Simulation summary

We ran DFT-PBEsol on Na₂CAs₂ (space group I4/mmm) and found that its density is 2.225 g/cm³, its mean distance to the nearest neighbour is 2.261 Å, its lattice constant a is 5.910 Å, its lattice constant c is 8.882 Å and its mean distance from the Na site to its 4 nearest neighbours is 2.988 Å. We ran SevenNet-l3i5 (machine-learned potential) on NbSiC2 (space group P3m1) and found that its bulk modulus is 183 GPa. We ran DFT (r2SCAN) on Al₄GeSb₂Se (space group I-42m) and found that its hole mass (harmonic mean over directions) is 0.238 m_e, its shear modulus (Hill average) is 33.52 GPa, its Young's modulus (Hill average) is 84.30 GPa, its elastic constant C11 is 88.29 GPa and its elastic constant C12 is 43.22 GPa. When KRbCd₂Ru₂Cl₁₂ (space group C2) is calculated with DFT (r2SCAN), the net moment is 0.1 μB per atom. We ran HSE06+D3 on C₁₈F₁₂ (space group C2/c) (remark: doubtful: it relaxed to a cell whose proportions differ from the given one's by over 8%) and found that its calculated smallest direct gap is 3.336 eV. When CsHg2GaTe4 (space group I222) is calculated with DFT-PBEsol, the lowest optical phonon at the zone centre (negative if imaginary) is 13.39 cm⁻¹. We ran PET-OMat-S (machine-learned potential) on BaMg2Ag3 (space group P4/mmm) and found that its energy of formation is -0.2 eV per atom. When Au₂In₂Te₃S (space group C2) is calculated with hybrid DFT (HSE06), the calculated smallest direct gap is 0.646 eV. We ran HSE06+D3 on ZrSn₂S₄Se₂ (space group Cm) (+0.8% uniaxial strain parallel to [010]) and found that its calculated band gap is 1.3 eV. We ran MS-PBEl on Ti₄SnSiC₂ (space group P-6m2) (remark: doubtful: it includes the strain energy of another functional's geometry) and found that its energy of formation is -0.8 eV per atom. We ran DFT-PBEsol on La4Cu4As3P (space group Imm2) (at 1.5 GPa) and found that its density of states within about 0.4 eV of the Fermi level is 0.620 states/eV per atom. When CoPt₂ (space group I4/mmm) is calculated with DFT-PBEsol, the density of states within about 0.2 eV of the Fermi level is 0.915 states/eV per atom, the mean Fermi velocity is 4.428 10⁵ m/s, the spin polarisation near the Fermi level is -45.71 % and the largest spin moment on one atom is 1.935 μB. We ran PET-OMat-S (machine-learned potential) on PrIrSi (space group P4/nmm) (remark: without LO-TO splitting) and found that its top optical phonon is 345 cm⁻¹. We ran PET-MAD-S 1.6 (machine-learned potential) on Nb4Se3S5 (space group Cm) (Cm order with 58% unlike pairs) (remark: doubtful: it includes the strain energy of another functional's geometry) and found that its energy of formation is -1.1 eV per atom. We ran PET-OMat-S+D3(BJ) (machine-learned potential) on C₃H₉In (space group P4₂/n) (at 3 GPa) and found that its lowest optical phonon at the zone centre (negative if imaginary) is -126.1 cm⁻¹. When MnIr₅Al₄ (space group P4/mmm) is calculated with DFT (r2SCAN), the density of states within about 0.2 eV of the Fermi level is 0.163 states/eV per atom, the spin polarisation near the Fermi level is 43.50 % and the largest spin moment on one atom is 3.946 μB. We ran HSE12s on MgV₅O₁₂ (space group C2) (-2% uniaxial strain parallel to [100]) and found that its largest spin moment on one atom is 2.290 μB, its energy relative to the unstrained cell is 1.558 meV/atom and its uniaxial stress, positive in tension is -1.872 GPa. When RuRh₂Al₃ (space group P-3m1) is calculated with r²SCAN+rVV10, the density of states within about 0.2 eV of the Fermi level is 0.184 states/eV per atom. We ran DFT-PBEsol on PuGe₂ (space group P6/mmm) (remark: not the ground state; doubtful) and found that its lattice constant c is 3.775 Å. We ran DFT (r2SCAN) on Cd3S2Se (space group R3m) and found that its density is 5.014 g/cm³, its mean distance to the nearest neighbour is 2.563 Å, its lattice constant a is 4.219 Å, its lattice constant c is 30.96 Å and its mean distance from the Cd site to its 4 nearest neighbours is 2.583 Å. When CsAgSe (space group Cmcm) is calculated with hybrid DFT (HSE06), the calculated smallest direct gap is 2.717 eV. When Be₂Hf (space group P6/mmm) (+2.25% uniaxial strain parallel to [11-20]) is calculated with GW (G0W0@PBEsol), the calculated band gap is 0.0 eV. When KGaSnS₄ (space group I-4) is calculated with DFT (r2SCAN), the elastic constant C13 is 13.93 GPa, the elastic constant C33 is 24.59 GPa, the elastic constant C44 is 10.23 GPa, the Poisson's ratio (Hill average) is 0.277, the longitudinal speed of sound in a polycrystal is 3.484 km/s and the transverse speed of sound in a polycrystal is 1.934 km/s. When TaCoSe5 (space group Cmcm) is calculated with rVV10, the density of states within about 0.4 eV of the Fermi level is 0.723 states/eV per atom, the shear modulus (Hill average) is 16.62 GPa, the Young's modulus (Hill average) is 44.46 GPa and the Poisson's ratio (Hill average) is 0.337.